At the r2SCAN+rVV10 level, a short-circuited Zr(0001)/wurtzite Al<sub>0.67</sub>Sc<sub>0.33</sub>N(0001)/Zr(0001) capacitor (8 cation planes thick, ordered alloy with zigzag chains of the rarer cation, hcp Zr strained to fit the film, single domain, at the interface that the polarization points toward) (remark: not checked against measurements; an interface reacted) shows an areal density of contacts from the film's Sc to the electrode's Zr of 10.9 per nm², a shortest length of contacts from the film's Sc to the electrode's Zr of 3.21 Å and a mean length of contacts from the film's Sc to the electrode's Zr of 3.23 Å.